Calculated properties

Al4CoRh2Ir (space group R-3m, #166), (10-10) surface, film 3.6 angstroms in thickness / HSE06 / total magnetic moment per atom 0.21 μB/atom
MnGaGe (space group I4/mmm), (001) surface, 11.5 Å film / PBEsol / total magnetic moment per atom 0.65 μB/atom
Zn4Pt5Fe (space group P4/mmm, #123) / HISS / total magnetic moment per atom 0.39 μB/atom
PtLa, thin (110)-oriented layer, t ≈ 13 Å, outermost La atoms replaced with Gd / HISS / total magnetic moment per atom 1.21 μB/atom